rhombohedral InMn2Pd4Sb(0001) surface [R-3m] by r²SCAN -> surface energy 1.10 J m-2
tetragonal AlMn2Si(112) surface [I4/mmm] by r²SCAN (remark: on (112), next to Al and Mn) -> r2SCAN dissociative adsorption energy of H2 (adjacent fragments) -0.55 eV
rhombohedral InRh3Se2Sn [R-3m] by r2SCAN+rVV10 -> crystal density 8.96 g cm⁻³, formation energy with respect to competing phases 31 meV per atom, cohesive energy Ec 4.61 eV/atom, total DOS at the Fermi energy 0.20 per eV per atom
wurtzite-kesterite Ag2S4SiZn by a fit to the RPA's screening (on r2SCAN's bands) -> inverse screening length 1.29 Å⁻¹
tetragonal CuGa2Ti(101) surface [P4/mmm] by r2SCAN+rVV10 -> surface energy 2.02 J m-2
orthorhombic Ag2BaS4Sn [I222] by the study of doping limits (r2SCAN, against HSE06's band edges) -> n-type dopability limit below the conduction-band minimum (CBM) 0.707 eV, p-type doping limit relative to the valence band maximum -1.00 eV
tetragonal O7Sr3Zr2 [I4/mmm] by r2SCAN+rVV10 -> E_f -3.51 eV/atom
triclinic Sc2Si3 [P-1] by r²SCAN -> volume 17.1 Å³ per atom
rhombohedral CN3Y8(01-15) surface [R-3m] by r²SCAN -> surface energy 1.11 J m-2
PtGe64 [R-3m], interstitial Ni by the study of a defect (r2SCAN, against HSE06's band edges) -> ΔHf of the defect at EF = E_VBM + Eg/2 in its most favorable growth limit 1.49 eV, interstitial formation energy at mid-gap (elemental reference) 0.97 eV
hexagonal HfK2O3 [P63/mcm] by r²SCAN -> elongation ratio of the Wulff shape 1.27, equilibrium crystal shape (ECS) flatness 1, Wulff area ratio A_{hkl}/A_total for the dominant form 50 %, mean surface energy of the equilibrium morphology 0.62 J m-2, 5 nm particle formation energy -2.647 eV/atom, sphericity (Wulff construction) 0.93
cubic Gd3OTl [Pm-3m] by r²SCAN -> largest atomic magnetic moment 7.04 Bohr magnetons, net magnetization 0.00 T, abs((N_↑ − N_↓)/(N_↑ + N_↓)) at EF 0.00 %, FM stabilisation energy against the most favourable competing order -25 meV per magnetic atom
tetragonal O32SeSi7Zr8 [I-4], spin-paired calculation by PBE0 -> E_f -3.02 eV/atom
trigonal LN by r2SCAN, Reuss's bound at 300 K -> Reuss bulk modulus KR at 300 K (r2SCAN) 106.8 GPa; vs observed: bulk modulus = 112 GPa
tetragonal Mg4MnSeTe4 [I-4], neutral Mn vacancy (V_Mn), at the Mn-rich extreme by r2SCAN+rVV10 -> energy of formation 3.35 eV
tetragonal plutonium [I4/mmm] by r²SCAN -> net magnetization 0.00 μB per atom
Ba2CoO4 [P21/c] by r2SCAN+U -> calculated band gap 1.81 eV
orthorhombic GeS8SiSr4 [Pmc21] by r2SCAN+rVV10 -> net magnetization 0.00 μB per atom
Sc6WO12 [R-3], ion: O, by: vacancy, directions: 1 by a learned potential (on structures that it relaxed and DFT didn't) -> ML-potential V_O hopping barrier E_mig for the easiest percolating pathway 1.09 eV
delafossite silver indium oxide [R-3m] by HSE06+D3 -> E_f -1.08 eV/atom
rhombohedral In2NTi2 [R-3m], Cl interstitial (Cl_i) by r²SCAN -> ΔV on adding one Cl atom 25.6 Å³, total magnetic moment of the cell with one extra Cl atom relative to the pristine cell 0.00 Bohr magnetons
tetragonal Ag23NaO32P8 [I-4] by r2SCANh -> calculated band gap including spin-orbit coupling 1.52 eV, crystal density 6.24 g cm⁻³, formation energy with respect to competing phases 6 meV per atom
tetragonal CaGaN(110) surface [P4/nmm] by r2SCAN+rVV10 -> work function Φ 3.40 eV
orthorhombic PPd2Pt(011) surface [Pnma] by r²SCAN -> r²SCAN adsorption energy E_ads of molecularly adsorbed H2S -0.56 eV